DFT results

Calculations on ScY₂Zn(110) surface (space group P4mm, tetragonal) (9.7 Å film) with DFT-PBEsol yield a surface energy σ of 1.11 J/m^2. With WC, we obtain for a slab cut parallel to the (100) plane of BiBrMgS₂ (about 13 Å thick (on the ordered crystal's own axes), with La for the outermost Bi) an ionisation energy of 3.53 eV. Calculations on the neutral Mo vacancy (V_{Mo}) in Al₄CuMo (space group I4/mmm, tetragonal) (24-atom cell, from the pure elements) with DFT-PBEsol yield a ΔEf of 3.50 eV. Calculations on the neutral Cl vacancy (V_{Cl}) (site 2 of 3) in CaCl₆Mn (space group C2, monoclinic) (32-atom cell) with DFT (r2SCAN) yield a calculated largest Eg near the Fermi energy of 0.718 eV and a calculated ε(lowest unoccupied) − ε(highest occupied) of 0.718 eV. With hybrid DFT (HSE06), we obtain for AgLaO(100) surface (space group P4/nmm, tetragonal) (6.0 Å film) an electron affinity of 1.99 eV. With r2SCAN+SOC, we obtain for IrRuScZr(110) surface (space group F4̄3m, cubic) (9.1 Å film) a workfunction of 4.23 eV. With r2SCAN+rVV10, we obtain for Zn incorporated on the Pb sublattice (Zn_{Pb}) in pyrite-type O₂Pb (1 in 8) a net magnetic moment of the simulation cell (spin only) of 2.031 μ_B and a highest spin moment of any atom of 0.266 μ_B. With hybrid DFT (HSE06), we obtain for Ga incorporated on the Zn sublattice (Ga_{Zn}) in NaPZn (space group P6₃/mmc, hexagonal) (1 in 8) a calculated ε(lowest unoccupied) − ε(highest occupied) of 0.000 eV. Calculations on a neutral C vacancy (site 1 of 2) in a sheet of ZnB2C8N8 (19-atom cell) with hybrid DFT (HSE06) (remark: doubtful: two programs disagree under PBEsol) yield a highest spin moment of any atom of 1.254 μ_B. Calculations on the (101) surface of Rh3Si (space group I4/mcm) (4.3 Å film) with r2SCAN+SOC yield a D(E) averaged from about 0.2 eV below to about 0.2 eV above EF of 1.262 states/eV per atom. With PBEsol+DMFT, we obtain for TaCoP (space group Pnma) a maximum long-time d-shell magnetic moment in the paramagnetic phase of 0.145 μ_B, a largest equal-time local magnetic moment of any d shell of 1.365 μ_B and a mass enhancement m*/m of 1.209. Calculations on Ru₆Si₅Ti(010) surface (space group Cmmm, orthorhombic) (18.7 Å film) with DFT (r2SCAN) yield an average nearest-neighbor distance of 2.485 Å, a film thickness (nucleus to nucleus) of 16.79 Å and a shortest nearest-neighbor distance of 2.435 Å.